Compound, Space group, Method, Remark, Result
Y3CuGeS7, P63, r2SCAN + SOC, -, intrinsic Seebeck coefficient at 900 K -696 uV/K
orthorhombic CuYBaTe3, Cmcm, r2SCAN + SOC, "The undoped crystal's own electrons and holes change the coefficient by 10 μV/K or more up to 10¹⁸ per cm³ at 600 K and up to 10¹⁹ at 900 K, and the second set's often at heavier doping and lower temperature too. Those values hang on the gap, and on giving electrons and holes the same relaxation time. r2SCAN usually makes a gap too narrow. HSE06 gives these bands a gap of 0.90 eV", intrinsic Seebeck coefficient at 600 K -4 uV/K
orthorhombic ordered GeSe0.5S0.5, Pmc21, HSE06 + SOC, -, undoped a-axis Seebeck coefficient at 900 K 54 uV/K
monoclinic SnBa2Se2S2, P21/m, r2SCAN + SOC, -, "S (undoped, highest-σ direction, 900 K) 459 uV/K; intrinsic Seebeck coefficient along the second most conductive axis at 900 K -1065 uV/K; undoped Seebeck coefficient along the third-best conducting direction at 900 K 82 uV/K"
2H-Ge0.5Si0.5, -, r2SCAN + SOC, "The undoped crystal's own electrons and holes change the coefficient by 10 μV/K or more up to 10¹⁸ per cm³ at 600 K and up to 10¹⁹ at 900 K, and the second set's often at heavier doping and lower temperature too. Those values, of which some even have their sign reversed, hang on the gap, and on giving electrons and holes the same relaxation time. r2SCAN usually makes a gap too narrow. HSE06 gives these bands a gap of 0.91 eV", undoped a-axis Seebeck coefficient at room temperature -242 uV/K; Seebeck coefficient S_c of the undoped material at room temperature -263 uV/K
HgGa2Se2, R-3m, r2SCAN + SOC, -, intrinsic Seebeck coefficient at 600 K -193 uV/K
K2CdPb, Cmcm, r2SCAN + SOC, "The undoped crystal's own electrons and holes change the coefficient by 10 μV/K or more up to 10¹⁸ per cm³ at 300 K, up to 10¹⁹ at 600 K and up to 10²⁰ at 900 K, and the second set's often at heavier doping and lower temperature too. Those values hang on the gap, and on giving electrons and holes the same relaxation time. r2SCAN usually makes a gap too narrow. HSE06 gives these bands a gap of 0.36 eV", Seebeck coefficient S_c of the undoped material at room temperature -241 uV/K
cubic GaRhRuTi, F-43m, HSE06 + SOC, -, intrinsic Seebeck coefficient at room temperature 7 uV/K; intrinsic Seebeck coefficient at 600 K 11 uV/K; intrinsic Seebeck coefficient at 900 K 19 uV/K